| Compound | System | Theory | Remark | Result |
|---|---|---|---|---|
| short-circuited MIM structure (insulator: wurtzite AlN(0001), electrodes: CoSi2(110)) | 8 cation planes thick, fluorite-type CoSi2 strained to fit the film, abrupt single-domain model, planes counted from the interface that the polarization points away from | r2SCAN+rVV10 | not checked against measurements | DOS at the Fermi level in cation layer 7 0.0047 per eV per cation; DOS at the Fermi level in cation layer 8 0.032 per eV per cation |
| tetragonal (P4mm) BaTiO3(001) sandwiched between RuO2-terminated SrRuO3(001) electrodes under short-circuit conditions | 17 cation planes thick, ending in BaO, at -3% biaxial strain, cubic perovskite SrRuO3 strained to fit the film, abrupt single-domain model, planes counted from the interface that the polarization points away from | r2SCAN+rVV10 | not checked against measurements | DOS at the Fermi level in cation layer 7 1.5e-08 per eV per cation; DOS at the Fermi level in cation layer 8 1.1e-07 per eV per cation; DOS at the Fermi level in cation layer 9 3.7e-09 per eV per cation; DOS at the Fermi level in cation layer 10 1.6e-06 per eV per cation; DOS at the Fermi level in cation layer 11 6.5e-08 per eV per cation; DOS at the Fermi level in cation layer 12 2.8e-05 per eV per cation |
| short-circuited Ag/PbTiO3/Ag heterostructure (tetragonal P4mm film, all layers (001)-oriented) | 17 cation planes thick, ending in PbO, fcc Ag strained to fit the film, abrupt single-domain model, planes counted from the interface that the polarization points away from | r2SCAN+rVV10 | not checked against measurements; the electrode is strained by up to 5.0% | DOS at the Fermi level in cation layer 7 1.1e-05 per eV per cation; DOS at the Fermi level in cation layer 8 5.6e-06 per eV per cation; DOS at the Fermi level in cation layer 9 1.5e-05 per eV per cation; DOS at the Fermi level in cation layer 10 7.9e-06 per eV per cation; DOS at the Fermi level in cation layer 11 0.00012 per eV per cation; DOS at the Fermi level in cation layer 12 0.00023 per eV per cation |
| TaC/GaN/TaC stack in short circuit ((0001)-oriented wurtzite film, Ta-terminated (111) electrodes) | 8 cation planes thick, rock-salt TaC strained to fit the film, single domain, planes counted from the interface that the polarization points away from | r2SCAN+rVV10 | not checked against measurements; an interface reacted | DOS at the Fermi level in cation layer 7 0.065 per eV per cation; DOS at the Fermi level in cation layer 8 0.17 per eV per cation |
| MFM capacitor at V = 0 (film: Pca21 Hf0.5Zr0.5O2 (001), both electrodes: TiN (111) with Ti termination) | 8 cation planes thick, ordered alloy, at -1% biaxial strain, rock-salt TiN strained to fit the film, abrupt single-domain model, polarization counted from cubic fluorite, planes counted from the interface that the polarization points away from | r2SCAN+rVV10 | not checked against measurements | DOS at the Fermi level in cation layer 7 0.024 per eV per cation; DOS at the Fermi level in cation layer 8 0.26 per eV per cation |
| MFM capacitor at V = 0 (film: Pca21 Hf0.5Zr0.5O2 (001), both electrodes: NbN (111) with N termination) | 8 cation planes thick, ordered alloy, rock-salt NbN strained to fit the film, abrupt single-domain model, polarization counted from cubic fluorite, planes counted from the interface that the polarization points away from | r2SCAN+rVV10 | not checked against measurements; an electrode reconstructed | DOS at the Fermi level in cation layer 7 0.0013 per eV per cation; DOS at the Fermi level in cation layer 8 0.029 per eV per cation |
| shorted capacitor of wurtzite Al0.67Sc0.33N (0001) on Pt(111) and under Ti-ended TiN(111) | 8 cation planes thick, ordered alloy with zigzag chains of the rarer cation, fcc Pt and rock-salt TiN strained to fit the film, abrupt single-domain model, polarized away from the top interface, planes counted from the interface that the polarization points away from | r2SCAN+rVV10 | not checked against measurements; the top electrode is strained by up to 5.6% | DOS at the Fermi level in cation layer 7 0.0086 per eV per cation; DOS at the Fermi level in cation layer 8 0.020 per eV per cation |
| a shorted capacitor of tetragonal (P4mm) BaTiO3 (001) between Ni-ended NiAl(001) electrodes | 16 cation planes thick, ending in TiO2 below and BaO above, CsCl-type NiAl strained to fit the film, abrupt single-domain model, polarized toward the top interface, planes counted from the interface that the polarization points away from | r2SCAN+rVV10 | not checked against measurements | DOS at the Fermi level in cation layer 7 6.4e-05 per eV per cation; DOS at the Fermi level in cation layer 8 6.7e-07 per eV per cation; DOS at the Fermi level in cation layer 9 1.3e-05 per eV per cation; DOS at the Fermi level in cation layer 10 2.5e-07 per eV per cation; DOS at the Fermi level in cation layer 11 7.2e-05 per eV per cation; DOS at the Fermi level in cation layer 12 4.5e-06 per eV per cation |
| short-circuited Pt/PbTiO3/Pt heterostructure (tetragonal P4mm film, all layers (001)-oriented) | 17 cation planes thick, ending in PbO, fcc Pt strained to fit the film, abrupt single-domain model, with Ca in place of all the outermost cations at its top interface, polarized toward the top interface, planes counted from the interface that the polarization points away from | r2SCAN+rVV10 | not checked against measurements | DOS at the Fermi level in cation layer 7 1.8e-05 per eV per cation; DOS at the Fermi level in cation layer 8 1.6e-05 per eV per cation; DOS at the Fermi level in cation layer 9 1.4e-05 per eV per cation; DOS at the Fermi level in cation layer 10 4.4e-05 per eV per cation; DOS at the Fermi level in cation layer 11 0.00011 per eV per cation; DOS at the Fermi level in cation layer 12 0.0052 per eV per cation |
| Hf0.5Zr0.5O2(001) thin-film capacitor (polar Pca21 phase, VO2-terminated SrVO3(001) electrodes, short-circuited) | 8 cation planes thick, ordered alloy, cubic perovskite SrVO3 strained to fit the film, abrupt single-domain model, polarization counted from cubic fluorite, planes counted from the interface that the polarization points away from | r2SCAN+rVV10 | not checked against measurements; the electrode is strained by up to 6.8%; an electrode reconstructed | DOS at the Fermi level in cation layer 7 0.0046 per eV per cation; DOS at the Fermi level in cation layer 8 0.048 per eV per cation |
| short-circuited capacitor of tetragonal P4mm PbZr0.5Ti0.5O3(001) with O-terminated RuO2(101) electrodes | 11 cation planes thick, ending in PbO, ordered alloy, rutile RuO2 strained to fit the film, single domain, planes counted from the interface that the polarization points away from | r2SCAN+rVV10 | not checked against measurements; the electrode is strained by up to 5.5%; an interface reacted | DOS at the Fermi level in cation layer 7 2e-05 per eV per cation; DOS at the Fermi level in cation layer 8 0.00011 per eV per cation; DOS at the Fermi level in cation layer 9 0.00049 per eV per cation; DOS at the Fermi level in cation layer 10 0.0034 per eV per cation; DOS at the Fermi level in cation layer 11 0.033 per eV per cation |
| MFM capacitor at V = 0 (film: Pca21 HfO2 (001), both electrodes: VN (111) with N termination) | 8 cation planes thick, rock-salt VN strained to fit the film, abrupt single-domain model, polarization counted from cubic fluorite, planes counted from the interface that the polarization points away from | r2SCAN+rVV10 | not checked against measurements; an electrode reconstructed | DOS at the Fermi level in cation layer 7 0.0013 per eV per cation; DOS at the Fermi level in cation layer 8 0.027 per eV per cation |
| short-circuited W(110)/Hf0.5Zr0.5O2(001)/W(110) capacitor with a polar Pca2_1 film | 8 cation planes thick, ordered alloy, bcc W strained to fit the film, single domain, polarization counted from cubic fluorite, with Si in place of all the outermost cations at its top interface, polarized away from the top interface, planes counted from the interface that the polarization points away from | r2SCAN+rVV10 | not checked against measurements; an interface reacted | DOS at the Fermi level in cation layer 7 0.0084 per eV per cation; DOS at the Fermi level in cation layer 8 0.21 per eV per cation |
| RhAl/Al0.67Sc0.33N/RhAl stack in short circuit ((0001)-oriented wurtzite film, Al-terminated (001) electrodes) | 8 cation planes thick, ordered alloy with zigzag chains of the rarer cation, CsCl-type RhAl strained to fit the film, abrupt single-domain model, planes counted from the interface that the polarization points away from | r2SCAN+rVV10 | not checked against measurements; the electrode is strained by up to 5.3% | DOS at the Fermi level in cation layer 7 0.0046 per eV per cation; DOS at the Fermi level in cation layer 8 0.044 per eV per cation |
| a shorted capacitor of wurtzite Al0.67Sc0.33N (0001) between Rh(111) electrodes | 8 cation planes thick, ordered alloy with zigzag chains of the rarer cation, fcc Rh strained to fit the film, abrupt single-domain model, planes counted from the interface that the polarization points away from | r2SCAN+rVV10 | not checked against measurements | DOS at the Fermi level in cation layer 7 0.011 per eV per cation; DOS at the Fermi level in cation layer 8 0.033 per eV per cation |
| RuO2/ZnO/RuO2 stack in short circuit ((0001)-oriented wurtzite film, O-terminated (101) electrodes) | 8 cation planes thick, rutile RuO2 strained to fit the film, abrupt single-domain model, planes counted from the interface that the polarization points away from | r2SCAN+rVV10 | not checked against measurements | DOS at the Fermi level in cation layer 7 0.0016 per eV per cation; DOS at the Fermi level in cation layer 8 0.014 per eV per cation |